Compound  Space group  Case  Theory  Result
Nb3W4Mo  I4/mmm  I4/mmm ordering, 42% unlike pairs  PET-OMat-S (machine-learned potential)  cell volume per atom 17 A^3/atom
Cs2N3Cl  P4/mbm  -  r2SCAN  K0 18 GPa
BaSrCrNbO6  F-43m  without spin polarization  PBEsol  energy difference ΔE relative to the ferromagnetically initialised solution 881.6 meV per Cr atom
SrPb5Te6  C2/m  -3% biaxial strain parallel to (001)  r2SCAN  strain energy per atom 12.10 meV per atom; mean biaxial stress (tension positive) -1.847 GPa